a-InGaZnO4 at a low density of 5.53 g/cm³, Ga atom (bonded to 4 O; 2.70 Å from the defect) at interstitial H (charge -1; as a hydroxyl; nearest metals Zn at 2.5 Å, Zn at 2.5 Å, In at 2.6 Å, Ga at 2.7 Å and Ga at 2.9 Å); r²SCAN (remark: such values missed their lab check; a learned potential made the glass; metals trap two of the electrons, and in HSE06 such forms are almost never as stable as charge +1); quadrupole coupling C_Q of ⁷¹Ga -9.9 MHz; field-gradient asymmetry η 0.38